With ωB97M-V/SMD//B3LYP-D4, we obtain for the first transition state in the aqueous cleavage of the W-N bond of WO2(OH)-NHWO2OH (a cluster model of the oxidised surface of a nitride of W) by H2O2 (keeping its O-O bond) (3 further explicit waters, etchant at 1 mol/L, a path on which the metal first binds the new group; at this point: W-O forms) a W-N Wiberg bond order (bond to the leaving group) of 0.43, an intrinsic atomic orbital charge on the central W of 2.07 e, an intrinsic atomic orbital charge on the leaving N of -0.93 e and a W-O Wiberg bond order (forming bond) of 0.05.